[MACE-MPA-0+D3(BJ) (machine-learned potential)] P₂Se₃ (No. 164) (remark: without LO-TO splitting): maximum zone-center phonon frequency (no LO-TO splitting) = 347 cm⁻¹
[mBEEF] ordered Ga₀.₇₅Al₀.₂₅As (No. 38): atomic volume = 23.0 Å^3/atom
[PBEsol] KYSe₂ (No. 164) (remark: without LO-TO splitting): maximum zone-center phonon frequency (no LO-TO splitting) = 219 cm⁻¹
[PBEsol] BeSiP2 (Pna21) (remark: without LO-TO splitting): maximum zone-center phonon frequency (no LO-TO splitting) = 602 cm⁻¹
[MACE-MPA-0+D3(BJ) (machine-learned potential)] CsPbBr₃ (No. 167), (0001) plane strained biaxially by -1.5% (remark: without LO-TO splitting): maximum zone-center phonon frequency (no LO-TO splitting) = 159 cm⁻¹
[r²SCAN] ordered Ga₀.₄Al₀.₆P (No. 119), keeping the Ga₂Al₃As₅ lattice (remark: without LO-TO splitting): maximum zone-center phonon frequency (no LO-TO splitting) = 431 cm⁻¹
[GW (G0W0 from HSE06)] SrScAgSe₃ (No. 63): calculated minimum direct band gap = 2.519 eV
[PBEsol] Cs₂AuCdI (No. 129), at 6 GPa: density = 7.482 g/cm3, mean distance to the closest neighbouring atom = 3.192 Å, distance from gold to the closest atom in its first coordination shell = 2.782 Å, distance from gold to the furthest atom in its first coordination sphere = 2.782 Å, volume change = -30.54 %
[TM] Ag₂ZnBr₄ (No. 82) (remark: doubtful: it relaxed to a cell whose proportions differ from the given one's by over 8%): atomic volume = 27.7 Å^3/atom
[r²SCAN] ordered Ge₀.₃₇₅Sn₀.₆₂₅ (No. 215): N(E) within ~0.2 eV of EF = 0.033 states/eV per atom
[WC] SrCaPt2Ga4 (Amm2): N(E) within ~0.2 eV of EF = 0.433 states/eV per atom
[PET-MAD-S 1.6 (machine-learned potential)] Zr₂Ag₃ (No. 129), (100) plane strained biaxially by +2%: lowest zone-center optical phonon frequency (negative if imaginary) = 50.14 cm⁻¹